crystal, symmetry, system, method, substitution energy E_sub [eV]
TiSn2Pt2Se10 (titanium tin platinum selenide), P3m1, "niobium at the platinum position (site 1 of 2), 1 out of 6", r²SCAN+rVV10, -0.67